First-principles data

| compound | symmetry | theory | remark | total magnetic moment per atom [μ_B/atom] |
|---|---|---|---|---|
| CaCo2Zn3 | P6/mmm | DFT-r2SCAN | - | 0.00 |
| IrMoO5 | Cc | r2SCAN+rVV10 | the magnetic order is undecided | 0.01 |
| Sr₃Al₅P | P2₁/m, No. 11 | DFT-r2SCAN | - | 0.00 |
| CdCoS₂ | R3m, No. 160 | DFT-HSE06 | - | 0.00 |
| Sr₂Sc₂O₅ | Pbam, No. 55 | DFT-r2SCAN | - | 0.00 |
| Cu2Cd2O5 | Fdd2 | DFT-r2SCAN | - | 0.00 |
| Cr₄GaGeC₂ | P6₃/mmc, No. 194 | DFT-r2SCAN | the magnetic order is undecided | 0.00 |
| MnNi₆Be₃Si₂ | P4/mmm, No. 123 | DFT-r2SCAN | - | 0.00 |
| AgSc₂O₂(PO₄) | P2/m, No. 10 | r2SCAN+rVV10 | - | 0.00 |
| ScCd₂Sn | P4/mmm, No. 123 | r2SCAN+rVV10 | - | 0.00 |
| Zr₂Sb₂O₇ | Cc, No. 9 | DFT-r2SCAN | - | 0.00 |
| AuSb₄P₅ | P2₁, No. 4 | r2SCAN+rVV10 | - | 0.00 |
| WOsC | P6₃mc, No. 186 | DFT-r2SCAN | - | 0.00 |
| Sr₂La₂O₅ | P2₁/m, No. 11 | DFT-r2SCAN | - | 0.00 |
| HfSi₃ | Cmcm, No. 63 | DFT-r2SCAN | - | 0.00 |
| TaNF2 | Imma | r2SCAN+rVV10 | - | 0.00 |
| KLaAg₆Sc₃SbO₁₂ | P312, No. 149 | DFT-r2SCAN | - | 0.00 |
| zinc-blende HgS | - | r2SCAN+rVV10 | - | 0.00 |
| In₂WN₄ | Cmcm, No. 63 | DFT-r2SCAN | - | 0.00 |
| Ti₁₂CrAl₃ | P-6m2, No. 187 | DFT-r2SCAN | - | 0.00 |
| NaMoGeP₃ | P3m1, No. 156 | r2SCAN+rVV10 | - | 0.00 |
| AlNbO4 | Pbcn | DFT-r2SCAN | - | 0.00 |
| MnGaB | Pmmm, No. 47 | DFT-r2SCAN | - | 0.00 |
| PbTi₁₃N₁₃ | P4/nmm, No. 129 | DFT-r2SCAN | - | 0.00 |
| MgIn₂Ga | P1, No. 1 | DFT-r2SCAN | - | 0.00 |
| In2W2O5 | P21/c | DFT-r2SCAN | - | 0.00 |
| Cd4As2IBr | I-42m | r2SCAN+rVV10 | - | 0.00 |
| Ti3Si7 | Cmcm | DFT-r2SCAN | - | 0.00 |
| Ir3Pt2P2 | Pmmn | r2SCAN+rVV10 | - | 0.00 |
| WBi | P-3m1, No. 164 | r2SCAN+rVV10 | - | 0.00 |
| ZnVN2 | Pna21 | r2SCANh | - | 0.25 |
| GeO₂ | Pnma, No. 62 | DFT-HSE06 | - | 0.00 |